We ran HSE06+D3(BJ) on Sb substituting for Nb in Ta2NbMoSe8 (space group P-6m2) (1 in 4) (remark: doubtful: the cells may differ in a second way, such as a distortion that only some of them made, so their differences needn't come from the stated change) and found that its electronic density of states near the Fermi level (within about 0.4 eV) is 0.324 states/eV per atom.

We ran HSE06 on a neutral Sr vacancy in SrMg2Pd (space group Cmcm) (32-atom cell) and found that its electronic density of states near the Fermi level (within about 0.4 eV) is 0.445 states/eV per atom.

When a sheet of triclinic rhenium telluride (ReTe₂) (space group P1̄, #2) (1 ML) is calculated with HSE06+D3, the VBM depth below vacuum is 5.02 eV.

When a selenium substitutional on phosphorus (SeP) in tetragonal KMoPO₅Cl (space group P4/nmm, #129) (1-in-4 replacement) is calculated with HSE06, the energy of substitution is 6.28 eV.

We ran r2SCAN+SOC on the (100) face of orthorhombic Sr-Ag-Zn-In compound SrAgZn₂In (space group Imm2, #44) (4.3 Å slab) and found that its calculated bandgap energy is 0.00 eV.

When a neutral vacant carbon site (VC) (site 2 of 2) in rhombohedral hafnium carbide (Hf₇C₃) (space group R3̄m, #166) (supercell of 30 atoms) is calculated with optB88-vdW, the electronic density of states near the Fermi level (within about 0.4 eV) is 0.673 states/eV per atom.

When the (100) face of tetragonal Sr-Au-Zn-Ga compound SrAu₂ZnGa (space group I4̄m2, #119) (6.4 Å slab) is calculated with PBEsol, the surface energy per unit area is 0.92 J m⁻².

When a neutral vacant magnesium site (VMg) (13-fold site) in orthorhombic Mg-Rh-Pt compound Mg₅Rh₂Pt (space group Pbam, #55) (32-atom supercell, referenced to the pure elements) is calculated with rev-vdW-DF2 (remark: doubtful: it includes the strain energy of another functional's geometry), the energy of formation is 2.19 eV.

When the (010) face of orthorhombic iridium nickel germanide (IrNiGe₂) (space group Pmc2₁, #26) (11.9 Å slab) is calculated with PBEsol, the E_vac − E_F is 4.86 eV.

When a neutral antimony antisite on the arsenic site (SbAs) (next to 3 Al and 1 In) in monoclinic InAl₃As₃Sb (space group Pm, #6) (supercell of 32 atoms) is calculated with WC, the calculated maximum bandgap in the neighbourhood of the Fermi energy is 0.724 eV and the calculated gap between the highest occupied and lowest unoccupied levels is 0.724 eV.

When a nickel substitutional on carbon (NiC) in monoclinic Ag₂CO₃ (1-in-6 replacement) is calculated with SOGGA11 (remark: doubtful: the moment doesn't fit the electron count, so bands are partly filled on this k-mesh), the net spin magnetic moment per cell is 3.452 μ_B and the largest single-site spin moment (m_max) is 1.829 μ_B.

We ran PBEsol+SOC on MnRu5Al4 (space group P4/mmm) and found that its net spin moment is 0.22 μ_B/atom.

We ran LDA on a neutral indium antisite on the zinc site (InZn) in tetragonal Au-Zn-In compound Au₂Zn₂In (space group P4/mbm, #127) (supercell of 30 atoms) and found that its electronic density of states near the Fermi level (within about 0.4 eV) is 0.307 states/eV per atom.

We ran r2SCAN on Ir substituting for Pt in Pt2PdAl (space group P4/mbm) (1 in 16) (remark: doubtful: it includes the strain energy of another functional's geometry) and found that its energy of substitution is 0.54 eV.

We ran PET-OMat-S (machine-learned potential) on a neutral Ga vacancy in Sc4Ru2NiGa (space group R-3m) (32-atom cell, from the pure elements) and found that its energy of formation is 1.42 eV.

When triclinic W-Mo-Al compound WMo₄Al (space group P1̄, #2) is calculated with EAM (force field), the mean atomic volume is 16.0 Å³ per atom.